| crystal | symmetry | theory | mean density of states in a window of roughly ±0.4 eV centred on EF [states/eV per atom] |
|---|---|---|---|
| SnGe14C | #156 | HSE06 | 0.043 |
| ScCu2Zn10 | P-1 | r²SCAN | 0.333 |